DFT results

crystal; space group; case; functional; result
Sc4NS(010) surface; C2/m; thickness t = 10.0 Å; HSE06; work function 3.2 eV
NbPd2; Immm; -; r²SCAN; "density of states within about 0.2 eV of the Fermi level 0.589 states/eV per atom; mean Fermi velocity 5.709 10⁵ m/s"
MnNiP; P-62m; substitutional Pt impurity at the Ni site, 16.7% Pt doping; PBEsol; "density of states within about 0.4 eV of the Fermi level 0.624 states/eV per atom; spin polarisation near the Fermi level -47.83 %; net spin moment of the cell 13.57 μB; largest spin moment on one atom 2.234 μB"
MnPd8; I4/mmm; neutral C interstitial, 27-atom cell; r²SCAN; "density of states within about 0.4 eV of the Fermi level 0.853 states/eV per atom; spin polarisation near the Fermi level -6.00 %; net spin moment of the cell 16.6 μB; largest spin moment on one atom 4.112 μB"
MnNi3(0001) surface; P63/mmc; thickness t = 6.1 Å; HSE06; largest spin moment on one atom 4.150 μB
Ta4ZnGaC2; P-6m2; -; PBEsol; "elastic constant C33 301.5 GPa; elastic constant C44 131.9 GPa; Poisson's ratio (Hill average) 0.254; longitudinal speed of sound in a polycrystal 5.231 km/s; transverse speed of sound in a polycrystal 3.005 km/s; elastic Debye temperature 412.0 K"
ScPd5Ag2; -; (100) film, about 8 Å thick ({110} on the underlying tetragonal axes), with Cu for the outermost Ag; r²SCAN; work function 4.6 eV
In4GeS3(100) surface; Pmmn; thickness t = 13.9 Å; r²SCAN; "mean distance to the nearest neighbour 2.632 Å; distance between the film's outermost nuclei 11.59 Å; shortest distance between two atoms 2.547 Å"